{"formula": "FeCo4Pd6Cu", "sg": "Pmm2", "xc": "r²SCAN+rVV10", "average DOS within approximately ±0.4 eV of the Fermi level [states/eV per atom]": 0.731, "near-EF spin polarization [%]": -63.20, "max. atomic spin moment ms [μB]": 3.365}
{"formula": "Zr6C5", "sg": "C2/m", "case": "neutral B interstitial, 33-atom cell", "xc": "DFT-PBEsol", "average DOS within approximately ±0.4 eV of the Fermi level [states/eV per atom]": 0.280}
{"formula": "IrCo2Ag", "sg": "R-3m", "case": "point defect Ni_Co (next to 9 Co and 3 Ir), 6.25% Ni substitution", "xc": "DFT (LDA)", "average DOS within approximately ±0.4 eV of the Fermi level [states/eV per atom]": 1.017, "near-EF spin polarization [%]": -39.17, "total spin moment ms of the cell [μB]": 24.38, "max. atomic spin moment ms [μB]": 1.679}
{"formula": "SrMg2Cu2Sn2", "sg": "R-3m", "case": "point defect Ag_Mg, site fraction 1/8", "xc": "DFT-PBEsol", "remark": "doubtful: this method may have relaxed the cell to another structure than the given one", "average DOS within approximately ±0.4 eV of the Fermi level [states/eV per atom]": 0.264}